First-principles data

harmonic phonons (r2SCAN+U, with PBEsol+U's Born charges) gives SrAc2MoO6 in P21/c (element: Sr) an RMS displacement of Sr along one axis at 0 K (r2SCAN+U) of 0.0375 angstrom and an RMS displacement of Sr along one axis at 298 K (r2SCAN+U) of 0.079 angstrom.